{"compound": "monoclinic BaSnTe3", "space_group": "C2/m", "method": "r²SCAN+rVV10", "mean Bader basin volume (Ba) [Å³]": 30.0, "mean Bader basin volume (Sn) [Å³]": 25.4, "mean Bader basin volume (Te) [Å³]": 45.2}
{"compound": "cubic GaV4Te8", "space_group": "F-43m", "method": "r²SCAN+rVV10", "density [g/cm³]": 6.32}
{"compound": "tetragonal FeScTeO6", "space_group": "P4_2nm", "method": "r²SCAN+U", "field gradient Vzz (Fe) [×10²¹ V/m²]": 1.93, "field gradient's asymmetry (Fe)": 0.33, "field gradient Vzz (Sc) [×10²¹ V/m²]": 2.38, "field gradient's asymmetry (Sc)": 0.03, "quadrupole coupling size (Sc) [MHz]": 12.7, "highest NQR line (Sc) [MHz]": 2.71}
{"compound": "orthorhombic CaRhBi", "space_group": "Pnma", "method": "DFT-r2SCAN", "mean Bader basin volume (Ca) [Å³]": 14.1, "mean Bader basin volume (Rh) [Å³]": 25.8, "mean Bader basin volume (Bi) [Å³]": 29.4}